Within r²SCAN+rVV10 shifted to the HSE06 gap, C30H24Mo4N6Ni2O14 (space group #2) is found to have a static refractive index n(0) of 1.92, an optical dielectric constant of 3.67, a RI at 589 nm of 1.97, a long-wavelength Δn of 0.261, a birefringence (λ = 589 nm) of 0.293 and an Abbe number of 22.
Sc2Br3 (space group #12) was studied in r²SCAN+rVV10 shifted to the HSE06 gap, where its static refractive index n(0) equals 2.63, its optical dielectric constant equals 6.91, its RI at 589 nm equals 1.83, its long-wavelength Δn equals 0.091, its birefringence (λ = 589 nm) equals 0.689 and its direct absorption onset at α = 1 μm⁻¹ equals 1.26 eV.
YMgInCl6 (space group P-31c) was studied in r²SCAN+rVV10 shifted to the HSE06 gap, where its static refractive index n(0) equals 1.80, its optical dielectric constant equals 3.25, its RI at 589 nm equals 1.85, its long-wavelength Δn equals 0.001, its birefringence (λ = 589 nm) equals 0.003 and its Abbe number equals 24.
Within r²SCAN+U+rVV10 shifted to the HSE06 gap, FeI2Br (space group #44) is found to have a static refractive index n(0) of 2.39, an optical dielectric constant of 5.73, a RI at 589 nm of 3.13, a long-wavelength Δn of 0.302, a birefringence (λ = 589 nm) of 0.844 and a direct absorption onset at α = 1 μm⁻¹ of 2.02 eV.
bismuth diselenide (space group #12) was studied in r²SCAN shifted to the HSE06 gap + spin-orbit coupling, where its static refractive index n(0) equals 4.24, its optical dielectric constant equals 18.0, its RI at 589 nm equals 4.56, its long-wavelength Δn equals 0.635, its birefringence (λ = 589 nm) equals 0.455 and its direct absorption onset at α = 1 μm⁻¹ equals 0.74 eV.
Within r²SCAN+rVV10 shifted to the HSE06 gap, LaIBr2 (space group #63) is found to have a static refractive index n(0) of 2.18, an optical dielectric constant of 4.77, a RI at 589 nm of 2.28, a long-wavelength Δn of 0.092, a birefringence (λ = 589 nm) of 0.111 and an Abbe number of 17.
Within r²SCAN+U shifted to the HSE06 gap, Ruddlesden-Popper K3Ni2F7 is found to have a static refractive index n(0) of 1.48, an optical dielectric constant of 2.20, a RI at 589 nm of 1.49, a long-wavelength Δn of 0.002, a birefringence (λ = 589 nm) of 0.002 and an Abbe number of 73.
SrGeTeO6 (space group #163) was studied in r²SCAN shifted to the HSE06 gap, where its static refractive index n(0) equals 1.78, its optical dielectric constant equals 3.18, its RI at 589 nm equals 1.80, its long-wavelength Δn equals 0.045, its birefringence (λ = 589 nm) equals 0.048 and its Abbe number equals 51.
NiSnSbO6 (space group C2/c) was studied in r²SCAN+U shifted to the HSE06 gap, where its static refractive index n(0) equals 2.49, its optical dielectric constant equals 6.18, its RI at 589 nm equals 2.70, its long-wavelength Δn equals 1.087, its birefringence (λ = 589 nm) equals 2.349 and its direct absorption onset at α = 1 μm⁻¹ equals 1.69 eV.
KHgF6 (space group #2) was studied in r²SCAN shifted to the HSE06 gap, where its static refractive index n(0) equals 1.99, its optical dielectric constant equals 3.97, its RI at 589 nm equals 2.50, its long-wavelength Δn equals 0.393, its birefringence (λ = 589 nm) equals 1.209 and its direct absorption onset at α = 1 μm⁻¹ equals 2.17 eV.
K3FeS3 (space group #14) was studied in r²SCAN+rVV10 shifted to the HSE06 gap, where its static refractive index n(0) equals 2.01, its optical dielectric constant equals 4.03, its RI at 589 nm equals 2.15, its long-wavelength Δn equals 0.090, its birefringence (λ = 589 nm) equals 0.133 and its Abbe number equals 7.4.
Cs7Ni4F15 (space group #14) was studied in r²SCAN+U shifted to the HSE06 gap, where its static refractive index n(0) equals 1.55, its optical dielectric constant equals 2.39, its RI at 589 nm equals 1.56, its long-wavelength Δn equals 0.005, its birefringence (λ = 589 nm) equals 0.005 and its Abbe number equals 75.